strontium gallium telluride SrGa₂Te₄ in Cccm, No. 66, (023) face
functional: r2SCAN meta-GGA
remark: may be polar
E_surf: 0.32 J m⁻²

STO in R3̄, No. 148, (011̄2) face
functional: r2SCAN meta-GGA
E_surf: 0.75 J m⁻²

Ga₅As₃Te₃ in Pmm2, No. 25, (120) face
functional: r2SCAN+rVV10
E_surf: 0.68 J m⁻²

B2 SmZn, (211) face
functional: r2SCAN meta-GGA
remark: perhaps lowered by a distortion
E_surf: 1.12 J m⁻²

Ag8Cd15Ga8GeS32 in P1, (01-1) surface
functional: r2SCAN meta-GGA
E_surf: 0.31 J m⁻²

tulameenite (FePt₂Cu), (212) face
functional: r2SCAN meta-GGA
E_surf: 2.01 J m⁻²

thallium mercury tin telluride Tl₂HgSnTe₄ in I4̄2m, No. 121, (110) face
functional: r2SCAN meta-GGA
remark: may be polar
E_surf: 0.39 J m⁻²

tantalum molybdenum arsenide Ta₄MoAs₄ in I4/m, No. 87, (110) face
functional: GGA-PBEsol
E_surf: 1.12 J m⁻²

Er-Rh-Ga compound Er₂RhGa₃ in Cm, No. 8, (201̄) face
functional: r2SCAN+rVV10
E_surf: 1.28 J m⁻²

ordered In₀.₅Ga₁.₅O₃ in Cm, No. 8, (401̄) face
functional: r2SCAN meta-GGA
remark: may be polar
E_surf: 1.03 J m⁻²

AgCuZnSnTe₄ in I4̄, No. 82, (110) face
functional: r2SCAN meta-GGA
E_surf: 0.55 J m⁻²

Y-Mg-Ni compound YMgNi₄ in F4̄3m, No. 216, (100) face
functional: r2SCAN meta-GGA
E_surf: 1.82 J m⁻²

TaSi₁₅B₈P₈ in C2, No. 5, (223̄) face
functional: r2SCAN meta-GGA
remark: may be polar
E_surf: 1.53 J m⁻²

Sc₃SbS in C2/c, No. 15, (241̄) face
functional: r2SCAN+rVV10
E_surf: 1.08 J m⁻²

Sc5Pb3 in P63/mcm, (10-10) surface
functional: r2SCAN+rVV10
E_surf: 1.33 J m⁻²

chalcopyrite zinc tin arsenide in I4̄2d, No. 122, (101) face
functional: r2SCAN+rVV10
remark: may be polar
E_surf: 0.93 J m⁻²

Y-Sc-Mg compound YSc₂Mg₂ in Cmcm, No. 63, (041) face
functional: GGA-PBEsol
E_surf: 1.10 J m⁻²

niobium tungsten boride Nb₃W₂B₆ in Cmmm, No. 65, (111) face
functional: r2SCAN meta-GGA
E_surf: 2.67 J m⁻²

La8InAl7O24 in Pm-3m, (110) surface
functional: r2SCAN meta-GGA
remark: may be polar
E_surf: 1.75 J m⁻²

promethium iridium silicide PmIrSi₂ in Cmcm, No. 63, (021) face
functional: r2SCAN meta-GGA
E_surf: 1.53 J m⁻²

trirutile magnesium tantalate, (100) face
functional: r2SCAN meta-GGA
E_surf: 1.31 J m⁻²

Ta-Be compound TaBe₃ in R3̄m, No. 166, (011̄2) face
functional: r2SCAN meta-GGA
E_surf: 2.93 J m⁻²

Pd-Au-Hg compound Pd₂AuHg in Fm3̄m, No. 225, (111) face
functional: r2SCAN meta-GGA
E_surf: 1.25 J m⁻²

Ta2VC2 in R-3m, (0001) surface
functional: r2SCAN meta-GGA
E_surf: 2.76 J m⁻²